Computed values

* cubic PtP₂(100)/cubic BaSnO₃(100) stack: r2SCAN+rVV10 with HSE06 band edges valence offset (film less substrate) 2.24 eV, conduction offset (film less substrate) 1.42 eV
* chalcopyrite AgInTe₂(001)/monoclinic Al₂O₃(100) stack: r2SCAN+rVV10 with HSE06 band edges valence offset (film less substrate) 2.16 eV, conduction offset (film less substrate) -3.68 eV
* cubic BeS(110)/tetragonal BaTiO₃(110) stack: r2SCAN+rVV10 with HSE06 band edges valence offset (film less substrate) 1.74 eV, conduction offset (film less substrate) 2.53 eV
* cubic GaP(110)/cubic MgAl₂O₄(110) stack: r2SCAN+rVV10 with HSE06 band edges valence offset (film less substrate) 3.30 eV, conduction offset (film less substrate) -1.76 eV